First-principles data

| Compound | Space group | Case | Theory | Remark | Result |
|---|---|---|---|---|---|
| orthorhombic SnPd2Ni2Ag | Imm2 | - | r2SCAN | - | volume per atom 15.2 Å^3/atom |
| tetragonal HfY4N5(110) | I4/m | 10.7-Å-thick slab | HSE12s | doubtful: it includes the strain energy of another functional's geometry | E_surf 1.86 J/m² |
| rhombohedral MoSc2MgO6 | R3 | neutral Sc interstitial, 40 atoms/cell | HSE12 | - | computed maximum gap around the Fermi energy 1.787 eV; computed occupied-unoccupied gap 1.064 eV; total magnetic moment per cell 9 μ_B; maximum site-projected spin moment 1.854 μ_B |
| orthorhombic Cu2O(100) | Cmcm | 7.4-Å-thick slab | r2SCAN | - | mean NN distance 1.838 angstrom; slab thickness d between the centres of the outermost atoms 6.624 angstrom; minimum atomic pair distance r_min 1.826 angstrom |